First-principles data

orthorhombic In18 N20 W1 [#31] / DFT-r2SCAN / bulk modulus 129 GPa
tetragonal Mg1 Nd1 Si2(110) surface [#141] / DFT-r2SCAN / work function 3.78 eV
monoclinic Ra3 Se1 Si3 Sn1 [#8] / r2SCAN+rVV10 / bulk modulus 34 GPa
triclinic Au1 Ni3 Pd2 [#2] / DFT-r2SCAN (remark: the magnetic order is undecided) / net magnetic moment 0.42 μB/atom
YZrRe2Os2 [Cmc21], (113) surface / DFT-r2SCAN / surface energy 2.60 J/m2
tetragonal Al1 C12 Si10 V1 [#111] / DFT-r2SCAN / net magnetic moment 0.00 μB/atom
monoclinic tin tungstate (SnWO$_4$) [#14] / DFT-r2SCAN / flatness of the equilibrium shape 1.43 / share of the equilibrium shape on its main form of face 39 % / mean surface energy of the equilibrium shape 0.22 J/m²
tetragonal As3 Ba2 La3 S2 [#139], face: (0 0 1) / r2SCAN+rVV10 / mean surface energy of the equilibrium shape 0.53 J/m² / share of the equilibrium shape on its main form of face 56 % / flatness of the equilibrium shape 1.54 / elongation of the equilibrium shape 1 / formation energy of a 5 nm particle -1.896 eV per atom / share of the equilibrium shape on {001} 43 %
rhombohedral Cs1 Hf2 N8 Y3 Zr2 [#166] / r2SCAN+rVV10 / density 7.79 g/cm³ / energy above competing phases 26 meV/atom / cohesive energy 6.71 eV/atom / states at Fermi level 0.14 per eV per atom
hexagonal C1 In1 Ni3 [#194] / DFT-r2SCAN / formation energy 0.09 eV/atom
cubic Ba1 Pt1 Sb1 [#198] / DFT-r2SCAN / shear modulus 16 GPa / Young's modulus 45 GPa
monoclinic Cd1 Cu2 S4 Si1 [#11] / r2SCAN+rVV10 / surface energy of the lowest termination of the easiest face 0.29 J/m²
TaOsIr2 [Cmcm] / DFT-r2SCAN / net magnetic moment 0.00 μB/atom
monoclinic copper(I) sulfide (Cu$_2$S) [#4] / DFT-r2SCAN / density 5.92 g/cm³ / energy above competing phases 45 meV/atom / cohesive energy 3.75 eV/atom; vs measured: Cu2S (chalcocite, P21/c): density = 5.8 g/cm³; Cu2S (phase not stated): cohesive energy = 3.55 eV per atom (heats of formation)
monoclinic Ge5 S6 Tl2 [#4] / DFT-HSE06 / band gap of a free layer in HSE06 0.95 eV
K3PO4 [P213] / DFT-r2SCAN / density 2.69 g/cm³ / energy above competing phases 19 meV/atom / cohesive energy 4.54 eV/atom; vs measured: K3PO4 (orthorhombic, Pnma): density = 2.564 g/cm³ (290 K)
orthorhombic Ge3 O8 Zn2 [#31] / DFT-r2SCAN / formation energy -1.72 eV/atom
wurtzstannite Cu$_2$MnGeSe$_4$ / PET-OMat corrected by r2SCAN, by classical dynamics (remark: an upper limit) / log tracer diffusion coefficient of Cu (or its upper limit) at 600 K in the perfect crystal -8.44 log₁₀ of cm²/s / log10 of Cu's ionic conductivity (or its upper limit) at 600 K in the perfect crystal, in dynamics under a potential corrected by DFT -3.91 S/cm
tetragonal Cl1 Ho1 O4 W1 [#129] / DFT-r2SCAN / density 5.25 g/cm³ / energy above competing phases 23 meV/atom
monoclinic O3 Pd1 Te1(001) surface [#11] / r2SCAN+rVV10 / ionization energy 4.61 eV
rhombohedral sodium hexafluoroscandate (Na$_3$ScF$_6$) [#148] / DFT-HSE06 / calculated least direct gap 9.26 eV
hexagonal N1 Pb1 Zr2(0001) surface [#194] / DFT-r2SCAN / work function 4.67 eV
rhombohedral B3 K1 Si1 [#166] / r2SCAN+rVV10 / density 2.59 g/cm³ / energy above competing phases -1 meV/atom / cohesive energy 5.03 eV/atom
hexagonal delafossite copper scandium oxide / DFT-HSE06 / net magnetic moment 0.00 μB/atom